First-principles data

Cs2InAlCl6 (Fm-3m), on the lattice of Cs2InAlBr6 | DFT-PBEsol | mean distance to the nearest neighbour: 2.770 Å | mean distance from the Cl site to its first shell of neighbours: 2.370 Å
RhCo (P-6m2), +2% biaxial strain in the (0001) plane, other dimensions held | DFT-PBE | mean distance to the nearest neighbour: 2.619 Å | shortest distance from Rh to its first shell of neighbours: 2.619 Å | longest distance from Rh to its first shell of neighbours: 2.713 Å
FeZnTe2 (P-4m2), +3.6% biaxial strain in the (001) plane, other dimensions held | rev-vdW-DF2 | mean distance to the nearest neighbour: 2.677 Å | shortest distance from Te to its first shell of neighbours: 2.677 Å | longest distance from Te to its first shell of neighbours: 2.677 Å
Mg2Ti3O8 (P63mc), +1.5% uniaxial strain along [0001], other dimensions held | DFT-PBEsol | mean distance to the nearest neighbour: 1.952 Å | shortest distance from Mg to its first shell of neighbours: 1.965 Å | longest distance from Mg to its first shell of neighbours: 2.123 Å
Ru2Ni (P4/nmm), +2% biaxial strain in the (100) plane, other dimensions held | DFT (r2SCAN) | mean distance to the nearest neighbour: 2.595 Å | shortest distance from Ni to its first shell of neighbours: 2.526 Å | longest distance from Ni to its first shell of neighbours: 2.703 Å
Mn2SnS4 (Cmmm), +2.4% biaxial strain in the (001) plane, other dimensions held | DFT-PBEsol | mean distance to the nearest neighbour: 2.561 Å | shortest distance from S to its first shell of neighbours: 2.555 Å | longest distance from S to its first shell of neighbours: 2.613 Å
TiZrS4 (P-3m1), on the lattice of HfZrS4 | r2SCAN+D3(BJ) | mean distance to the nearest neighbour: 2.519 Å | mean distance from the Ti site to its 6 nearest neighbours: 2.478 Å
Zr4Al3C6 (P63/mmc), +3.6% shear strain between [0001] and [11-20] | DFT-PBEsol | mean distance to the nearest neighbour: 2.147 Å | shortest distance from Al to its first shell of neighbours: 1.923 Å | longest distance from Al to its first shell of neighbours: 2.061 Å